6H-SiC [P63mc] (started as P63mc (form 1)) was studied in PET-MAD-S 1.6+D3(BJ) (machine-learned potential), where its energy relative to the R3m structure equals 0.51 meV/atom.